When the complex formed by Cu at an interstitial site and Zn on a lattice site in diamond cubic silicon (Fd-3m, #227) (charge +1, spin 1, about C3v symmetry, nucleus: Cu with 1 Zn at 2.34 Å and 6 Si at 2.55 to 2.58 Å, part of the defect, 2.58 Å from the atom with the most spin) is calculated with DD-PBE0 on HSE06 geometries (remark: transition-metal guests' couplings missed their lab check; the ground state is unsure; probably depends on the cell's size; much of the isotropic part may be the PAW potential's error; the orbital term is left out, and may be large), the A_iso(⁶³Cu) is -53.3 MHz.
When the complex formed by Cu at an interstitial site and substitutional N on the O site in low quartz (silica) (charge +1, spin 1/2, about C1 symmetry, nucleus: Cu with 1 N at 1.82 Å and 3 O at 1.93 to 2.31 Å, part of the defect and with the most spin) is calculated with r2SCAN on HSE06 geometries (remark: transition-metal guests' couplings missed their lab check; much of the isotropic part may be the PAW potential's error; the orbital term is left out, and may be large), the A_iso(⁶³Cu) is 637 MHz.
When Cu on Ti's site in anatase TiO2 (I41/amd) (charge -1, spin 1, about D2d symmetry, nucleus: Cu with 6 O at 1.96 to 1.99 Å, part of the defect and with the most spin) is calculated with PBEsol on HSE06 geometries (remark: transition-metal guests' couplings missed their lab check; much of the isotropic part may be the PAW potential's error; the orbital term is left out, and may be large), the A_iso(⁶³Cu) is -167 MHz.
When the complex formed by substitutional N on the O site and substitutional Cu on the Zn site in wurtzite zinc oxide (P63mc, #186) (charge +2, spin 1, about Cs symmetry, nucleus: Cu with 2 O at 1.85 Å and 1 N at 1.87 Å, part of the defect, 1.87 Å from the atom with the most spin) is calculated with r2SCAN on HSE06 geometries (remark: transition-metal guests' couplings missed their lab check; much of the isotropic part may be the PAW potential's error; the orbital term is left out, and may be large), the A_iso(⁶³Cu) is -210 MHz.
We ran HSE on Cu on Hf's site in monoclinic HfO2 (P21/c) (charge -1, spin 1, about C1 symmetry, nucleus: Cu with 6 O at 1.92 to 2.31 Å, part of the defect and with the most spin) (remark: transition-metal guests' couplings missed their lab check; the ground state is unsure; much of the isotropic part may be the PAW potential's error; the orbital term is left out, and may be large) and found that its A_iso(⁶³Cu) is -295 MHz.